Computed values

Calculations on Cd3Pb9SeS5Te6 in Cm with DFT (PBEsol) yield a reciprocal of the direction-averaged inverse hole effective mass of 0.265 m0 and an alloy formation enthalpy from the R-3m parent compounds Pb3CdSe2Te2 and Pb3CdS2Te2 of 0.950 meV/atom.
With PBEsol+D3, we obtain for ordered BaSe0.25S0.75 in Pm-3m a reciprocal of the direction-averaged inverse hole effective mass of 0.472 m0, a G_VRH of 25.45 GPa, an isotropic Young's modulus in the Voigt–Reuss–Hill (VRH) scheme of 64.37 GPa, an alloy formation enthalpy from the Fm-3m parent compounds BaS and BaSe of 9.620 meV/atom, a Poisson's ratio (Hill) of 0.265 and a polycrystalline longitudinal elastic wave velocity vl of 4.131 km/s.
With vdW-DF, we obtain for Na2LiAg2F5 (sodium lithium silver fluoride) in Imm2 a reciprocal of the direction-averaged inverse hole effective mass of 2.215 m0.
With DFT (PBE), we obtain for ordered K1.5Na0.5Se in P-4m2 (remark: doubtful) a reciprocal of the direction-averaged inverse hole effective mass of 3.151 m0.
With PBE+D3(BJ), we obtain for WMoS2Te2 in Cm a reciprocal of the direction-averaged inverse hole effective mass of 0.869 m0.
Calculations on ordered In0.5Ga0.5AlO3 in R3 with PBE+D3(BJ) (remark: doubtful) yield a reciprocal of the direction-averaged inverse hole effective mass of 1.713 m0.
With DFT (PBE), we obtain for SrPbTi2O6 in Fm-3m (remark: doubtful) a reciprocal of the direction-averaged inverse hole effective mass of 1.423 m0.
Calculations on TeSe11 in C2 with rVV10 (remark: doubtful) yield a reciprocal of the direction-averaged inverse hole effective mass of 0.270 m0.
Calculations on ordered ZrSn0.5Ge0.5O4 in I-42m with mBJ yield a reciprocal of the direction-averaged inverse hole effective mass of 2.362 m0.
With DFT-LDA, we obtain for AlGa3Te2Se2 in P3m1 a reciprocal of the direction-averaged inverse hole effective mass of 0.161 m0 and an alloy formation enthalpy from the P-6m2 parent compounds Ga2TeSe and Al2TeSe of -16.68 meV/atom.
With DFT-LDA, we obtain for a free-standing 2D crystal of scandium chloride in R-3 (4 layers thick) a reciprocal of the direction-averaged inverse hole effective mass of 3.395 m0.
With DFT (PBEsol), we obtain for ordered Al0.25In0.25Ga0.5P0.75As0.25 in Pm a reciprocal of the direction-averaged inverse hole effective mass of 0.185 m0, a G_VRH of 42.24 GPa, an isotropic Young's modulus in the Voigt–Reuss–Hill (VRH) scheme of 106.9 GPa, an alloy formation enthalpy from the Amm2 parent compounds In2Ga2P3As and Al2Ga2P3As of 10.22 meV/atom, a Poisson's ratio (Hill) of 0.266 and a Vickers hardness predicted by an empirical model of 6.378 GPa.
Calculations on LaSiGeTaO8 in I-4m2 with DFT (PBEsol) (remark: doubtful) yield a reciprocal of the direction-averaged inverse hole effective mass of 0.964 m0.
Calculations on ordered Zn0.5Cd0.5Ge0.5Si0.5O3 in Pc with mBJ yield a reciprocal of the direction-averaged inverse hole effective mass of 1.957 m0.
Calculations on ordered Ga0.4Al0.6P0.4As0.6 in Cm with PBE+D3(BJ) yield a reciprocal of the direction-averaged inverse hole effective mass of 0.213 m0.
With r2SCAN meta-GGA, we obtain for a free-standing 2D crystal of bulk Janus 3R-MoSSe (1L) a reciprocal of the direction-averaged inverse hole effective mass of 0.657 m0.